Calculated properties

1. amorphous Si3N4 with 4.3 NH2 and 4.3 NH per nm², reaction [C11H19O2]* + HfCl4 → Cl* + [C11H19O2]HfCl3 at a full inhibitor layer of 2,2,6,6-tetramethyl-3,5-heptanedione (enol) (bound by Hthd + NH2* → C11H19O2* + NH3; 1.7 per nm²), less one molecule per cell,, 1.16 nm² cell, gas at 10 Pa: transition-state theory on HSE06-D3(BJ)//r2SCAN+rVV10 (remark: not checked against measurements; its edge-sharing tetrahedra may be unusually reactive; one patch of a glass that a learned potential made; the reference layer relaxed to a lower form; the slab has a lower form; with estimated vibrations) log10(r_net / s⁻¹) per site at 150 °C, competing reactions neglected -19.7, log10(r_net / s⁻¹) per site at 250 °C, competing reactions neglected -13.4, log10(r_net / s⁻¹) per site at 350 °C, competing reactions neglected -9.2
2. β-Ga2O3 [C2/m], interstitial H next to interstitial O, charge +1, at a 3-fold site of O, C1 symmetry: RPBE at r2SCAN's lattice shortest defect bond length d_H-O from a single-k-point calculation in the 80-site supercell 1.028 angstrom, H···O distance from the defect's H to the nearest acceptor it faces (80-site supercell, single k-point) 1.454 angstrom, O–O bond length at the defect (80-site supercell, single k-point) 1.436 angstrom
3. Si(001)-2×1 with adsorbed H on all spectator sites, band of the Si-H stretch of SiH2 bonded to two Si (the lower in wavenumber of 2 such; one mode per cell) at the reacting site before the step Cl* + H* → HCl(g) (with both atoms from the first of two neighbouring top atoms that aren't dimerised (SiH-Cl and SiH-H); each site atom also has an outer H), in-plane cell area of 2.4 nm²: GGA-PBEsol ω_harm 2084 cm-1
4. [HfCl3(OH)3]²⁻ dissolved in water, geometry: octahedral, multiplicity: 1: B3LYP-D4/C-PCM with 12 explicit outer waters mean bond length ⟨Hf–Cl⟩ 2.608 angstrom, d_avg(Hf–OH) 2.035 angstrom, number of hydrogen bonds donated to outer-sphere water molecules 3, number of solute–outer water hydrogen bonds with the solute as acceptor 8
5. substrate-free ZrO2 film 6 cation layers thick, cut parallel to the (100) plane of the monoclinic P21/c crystal, HCl coverage of 2 per 28 Å² on each side: PBEsol on r2SCAN+rVV10 geometries (remark: not checked against measurements) specific surface energy (mean of both faces, relative to the crystal and free HCl at 0 K) -0.21 J m-2, relative energy (references: bulk monoclinic P21/c and free HCl, 0 K) -61.4 meV per cation, ΔE_ads per HCl vs. the bare slab (exothermic if negative) -1.564 eV
6. Sn on W's site beside a vacancy of S in free-standing monolayer 2H-WS2: HSE (remark: not checked against measurements) Eb (neutral pair from neutral constituents, positive means attraction) 1.27 eV
7. amorphous SiO2 with 4.1 OH/nm², bis(diethylamino)silane adsorbed, A = 1.45 nm² per cell: HSE06-D3(BJ)//r2SCAN+rVV10 (remark: not checked against measurements; one patch of a glass that a learned potential made; the reference surface relaxed to a lower form; the slab has a lower form) molecular ΔE_ads (negative for binding) -1.25 eV
8. F⁻-induced Si–Sn bond scission in the SiGeSn model cluster SiF3-SnH3 in water, with 3 extra explicit water molecules and 1 M etchant, via an associative route: ωB97M-V/SMD//B3LYP-D4 (remark: this method missed its lab check; the change with temperature is unreliable; rough, as its top isn't a saddle) ΔG‡(80 °C, largest rise from reactants or any earlier minimum) 37.9 kJ mol⁻¹, log10 of the reaction rate per bond in 1/s from the Eyring equation at 80 °C with 1 M etchant 7.3